Calculated properties

Within r²SCAN, Li2TiWO6 (Pc) is found to have a volumetric mass density of 5.65 g/cc, an energy relative to competing phases of 27 meV per atom and a cohesive energy per atom of 5.95 eV/atom.
Within r²SCAN, triclinic ThGeP$_{2}$N$_{6}$ (P1) is found to have a volumetric mass density of 6.50 g/cc, an energy relative to competing phases of 139 meV per atom and a cohesive energy per atom of 5.30 eV/atom.